Computed values

Calculations on InSbSe (space group Pm) with r²SCAN+rVV10 yield an ionisation energy of a hydrogen-like donor of 57.4 meV, an effective donor Bohr radius aD of 12.9 Å and a static permittivity εs in the screened Coulomb potential of a point charge of 9.7.

With HSE06, we obtain for BaMgBO3F (space group P-6) an average volume per atom of 13.5 A^3/atom.

With r2SCAN, we obtain for Al2CoHf (space group Cmcm) a B0 of 148 GPa.

With r²SCAN+rVV10, we obtain for Hg3OCl4 (space group P213) a density of 6.51 g/cc, an energy relative to competing phases of -3 meV per atom and a cohesive energy (E_coh) of 2.05 eV per atom.

Calculations on Mo3S4 (space group R-3) with r2SCAN yield a heat of formation of -0.79 eV per atom.

Calculations on PtCaGe (space group Pnma) with r2SCAN yield a heat of formation of -0.98 eV per atom.

Calculations on BiLa3O6 (space group P21/m) with HSE06 yield a calculated Eg (direct) of 4.09 eV, a calculated band-gap energy (incl. SOC) of 4.04 eV, a density of 6.50 g/cc and an energy relative to competing phases of 6 meV per atom.

With r2SCAN, we obtain for Zn16Pr2Li (space group R3m) a B0 of 85 GPa.

With r2SCAN, we obtain for the (110) surface of Ga3Co2Mn (space group P4/mmm) a surface energy σ of 1.47 J m-2.

Calculations on SnHfSe (space group P4/nmm) with r2SCAN yield a shear elastic modulus of 55 GPa and an elastic modulus of 140 GPa.

With r²SCAN+rVV10, we obtain for IrMg2Gd (space group Cmcm) (remark: the magnetic order is undecided) a largest site-resolved magnetic moment of 7.10 μ_B, a magnetization of 0.00 T, a magnitude of the spin polarization at the Fermi level of 0.00 % and an energy gain of the FM state over the most stable alternative spin configuration of -1 meV per magnetic atom.

With r²SCAN+rVV10, we obtain for Ti7Sn4 (space group C2/m) a shear elastic modulus of 61 GPa and an elastic modulus of 154 GPa.

Calculations on half-Heusler BiNiPr with HSE06 yield an average volume per atom of 24.2 A^3/atom.

Calculations on lautite (CuAsS) with r²SCAN+rVV10 yield an elongation ratio of the Wulff shape of 1.04, a flatness of the minimum-surface-energy crystal shape of 1.08, a Wulff area ratio A_{hkl}/A_total for the dominant form of 19 %, a weighted surface energy of the Wulff shape of 0.629 J m-2, a 5 nm particle formation energy of -0.142 eV per atom and a sphericity of the equilibrium crystal shape of 0.96.

With r2SCAN, we obtain for the (100) surface of Ga2FeMn (space group I4/mmm) a work function φ of 4.56 eV.

With r2SCAN, we obtain for IrZr3S (space group Cmcm) a heat of formation of -1.19 eV per atom.

With r²SCAN+rVV10, we obtain for CoSc7Br12 (space group R-3) a calculated E_gap of 0.23 eV.

With the study of doping limits (r²SCAN+rVV10, against HSE06's band edges), we obtain for ordered In0.5Al0.5Sb (space group P-4m2) an n-type doping limit below the CBM of -0.08 eV, a p-type pinning energy relative to the VBM of -0.55 eV and a lower of the two doping limits, each measured into the gap from its band edge of -0.55 eV.

Calculations on a neutral missing O atom (Va(O)) in V2Tl4O7 (space group P-3m1) (O-rich) with r²SCAN+rVV10 yield an E_form of 4.76 eV.

With HSE06, we obtain for Y2Ba3O6 (space group I4/mmm) a heat of formation of -3.05 eV per atom.

Calculations on WIr6Sc17O36 (space group P1) with HSE06 yield a calculated E_gap of 2.02 eV.

With r2SCAN, we obtain for a neutral missing Cu atom (V(Cu)) in CuGePS (space group Pca21) a change in net magnetic moment per vacancy of 0.00 μ_B.

With r²SCAN+rVV10, we obtain for the (101) surface of CdTlCl3 (space group Pnma) a surface energy σ of 0.26 J m-2.

Calculations on Sr23BeHf4O32 (space group Cmmm) with r2SCAN yield a B0 of 88 GPa.

Calculations on the (21-30) surface of BaAg3Zn2 (space group P6/mmm) with r²SCAN+rVV10 yield a surface energy σ of 0.99 J m-2.

Calculations on URh2O6 (space group P42/mnm) with r2SCAN yield a shear elastic modulus of 66 GPa and an elastic modulus of 180 GPa.

Calculations on interstitial B in V3GaC2 (space group P63/mmc) with r2SCAN (remark: with one C atom pushed out of its site) yield an Eb of one added B atom of -2.16 eV and a ΔV on adding one B atom of 8.4 Å3.

With r²SCAN+rVV10, we obtain for Ru2KP2 (space group I4/mmm) a net magnetization of 0.00 μ_B/atom.

With the study of a defect (r²SCAN, against HSE06's band edges), we obtain for the Cl interstitial (Cl(i)) in Ga2Sr2O5 (space group Pbca) a defect formation enthalpy at mid-gap EF under the growth conditions most favourable to the defect of 3.65 eV and an interstitial formation energy at mid-gap (elemental reference) of 1.58 eV.

With r2SCAN, we obtain for the (10-10) surface of Sc4AsTe3 (space group P63/mmc) (remark: on (10−10), next to Sc) a dissociation barrier of adsorbed NH3 (r2SCAN) of 1.12 eV, a NH3 dissociation TS energy (r2SCAN) of -0.046 eV and a NH3 dissociated-state energy with the fragments next to each other (r2SCAN meta-GGA) of -1.33 eV.

With r2SCAN, we obtain for Tb3Pt2Si3 (space group Cmcm) a density of 10.03 g/cc, an energy relative to competing phases of 4 meV per atom and a density of states at the Fermi level of 0.25 per eV per atom.

Calculations on InGaSnO5 (space group P2/m) with the study of doping limits (r²SCAN, against HSE06's band edges) yield an n-type doping limit below the CBM of -0.17 eV and a p-type pinning energy relative to the VBM of 2.46 eV.